| Crystal | System | Theory | Remark | Smallest P-Ir spacing around the P solute [Å] | Smallest P-Ti spacing around the P solute [Å] | Smallest P-N spacing around the P solute [Å] | Atoms-in-molecules (AIM) charge of the P solute atom [e] | Voronoi atomic volume of segregated P [Å³] |
|---|---|---|---|---|---|---|---|---|
| P at the Ir(111)/TiN(001) coincidence interface | lowest-energy site, one solute atom per 1.02 nm², 16:11 surface unit cell match, twist angle 4.3°, TiN strain 3.6% and 0.3% | r²SCAN | an idealized interface, with no sites tried inside the TiN | 2.36 | 2.96 | 3.08 | 0.10 | 13.7 |